With r²SCAN, we obtain for MnFeCo4Pd2Ni8 [Fmmm] (remark: doubtful: it includes the strain energy of another functional's geometry) an energy of mixing from FeCo2PdNi4 and MnCo2PdNi4 in the Pmmm structure of 0.190 meV/atom.